Calculated properties

crystal	system	method	remark	result
hydroxylated α-Al2O3(0001), with 15.3 bridging OH per nm²	band of the antisymmetric C-H stretch of CH3 bonded to Al (4 modes per cell) at the reacting site after the step O-SiMe3* + AlMe3 → O-AlMe2* + SiMe4 (earlier: SiMe3(NMe2) binds at O-H and loses NMe2 as HNMe2), 1.4 nm² cell	r2SCAN+rVV10	not checked against measurements; the product may have lower forms	out-of-plane IR intensity per cell 33 km/mol
O/W(110) (2×1), 0.5 ML in threefold hollow sites	band of the antisymmetric C-H stretch of CH3 bonded to Si (6 modes per cell) at the reacting site after the step SiMe3(NMe2) → SiMe3* + NMe2*, simulation cell of 1.1 nm²	PBEsol	not checked against measurements; the product may have lower forms	out-of-plane IR intensity per cell 6.1 km/mol
hydroxylated (101) face of α-cristobalite SiO2 with 4.9 OH nm⁻² present as single silanols	band of the scissor of CH2 bonded to C and O (one mode per cell) at the reacting site after the step O-H* + SiMe3(OEt) → O-SiMe2(OEt)* + CH4, simulation cell of 1.6 nm²	rev-vdW-DF2	not checked against measurements; the product may have lower forms	out-of-plane IR intensity per cell 1.0 km/mol
H-passivated Si(100)-2×1 surface made up of H–Si–Si–H dimers	band of the bend of CH bonded to two C (the 5th highest in wavenumber of 9 such; 2 modes per cell) at the reacting site after the step Si-H* + SiPh(OMe)3 → Si-SiPh(OMe)2* + MeOH, simulation cell of 1.2 nm²	r2SCAN+rVV10	not checked against measurements; the product may have lower forms	out-of-plane IR intensity per cell 0.0 km/mol
amorphous InGaZnO4 with 6.9 OH per nm²	band of the In-O stretch of OH bonded to Ga and In (mixed with the Ga-O stretch of OH bonded to Ga and In; one mode per cell) at the reacting site after the step O-H* + AlMe3 → O-AlMe2* + CH4, 1.2 nm² cell	r2SCAN+rVV10	not checked against measurements; one small patch, and a learned potential made the glass; the product may have lower forms; less sure, as it couples to atoms that were held	out-of-plane IR intensity per cell 1.6 km/mol
hydroxylated monoclinic HfO2(-111), with 2.3 terminal OH and 2.3 bridging OH per nm²	band of the bend of OH bonded to two Hf (the 4th highest in wavenumber of 4 such; one mode per cell) at the reacting site before the step O-H* + O-MoO2Cl* → (O)2MoO2* + HCl (earlier: MoO2Cl2 binds at O-H and loses Cl as HCl), 1.3 nm² cell	r2SCAN+rVV10	not checked against measurements; other bonds also changed, which the equation doesn't show; less sure, as it couples to atoms that were held	out-of-plane IR intensity per cell 11 km/mol
a-Si3N4 with 4.3 NH2 sites/nm² and 4.3 NH sites/nm²	band of the rock of CH3 bonded to Si (the 3rd highest in wavenumber of 4 such; one mode per cell) at the reacting site after the step N-H* + SiMe3(NMe2) → N-SiMe3* + HNMe2, simulation cell of 1.2 nm²	PBEsol	not checked against measurements; one small patch, and a learned potential made the glass; the product may have lower forms; rough, from few k-points	in-plane infrared intensity Ix + Iy per cell 59 km/mol
otherwise H-covered Ge(001)-2×1	band of the rock of GeH3 bonded to Ge (4 modes per cell) at the reacting site after the step Ge2H6(g) → GeH3* + GeH3* (at the two atoms of one dimer (bare Ge and bare Ge)), 2.6 nm² cell	r2SCAN+rVV10	not checked against measurements; the product may have lower forms	out-of-plane IR intensity per cell 0.4 km/mol
Ru(0001), with a quarter layer of O in hcp hollows (2×2)	band of the antisymmetric Ru-C stretch of CH bonded to two C and Ru (the lower in wavenumber of 2 such; 3 modes per cell) at the reacting site after the step RuCp2 → C10H9Ru* + H* (RuCp2 dissociates at a C-H bond of a ring), simulation cell of 1.0 nm²	PBEsol	not checked against measurements; the product may have lower forms	out-of-plane IR intensity per cell 2.6 km/mol
bare hexagonal La2O3(0001)	band of the symmetric C-H stretch of CH3 bonded to Si (3 modes per cell) at the reacting site after the step SiMe3(NMe2) → SiMe3* + NMe2*, 1.2 nm² cell	PBEsol	not checked against measurements; the product may have lower forms	out-of-plane IR intensity per cell 6.8 km/mol
bare Rh(111) surface	band of the symmetric B-F stretch of F bonded to B (one mode per cell) at the reacting site before the step F* + BF2* → BF3 (earlier: BF3 dissociates at its bond to F), simulation cell of 1.0 nm²	PBEsol	not checked against measurements	out-of-plane IR intensity per cell 110 km/mol
bare Mo(110) surface	band of the antisymmetric C-H stretch of CH3 bonded to three Mo (the higher in wavenumber of 2 such; one mode per cell) at the reacting site before the step Me* + H* → CH4 (earlier: CH4 dissociates at a bond to H), simulation cell of 1.1 nm²	rev-vdW-DF2	not checked against measurements	out-of-plane IR intensity per cell 0.2 km/mol
bare Ta(110) surface	band of the bend of CH bonded to two C and two Ta (mixed with the C-C stretch of CH bonded to two C and Ta; the highest in wavenumber of 9 such; one mode per cell) at the reacting site after the step RuCp2 → Ru(C5H5)* + C5H5*, simulation cell of 1.2 nm²	r2SCAN+rVV10	not checked against measurements; the product may have lower forms	out-of-plane IR intensity per cell 0.0 km/mol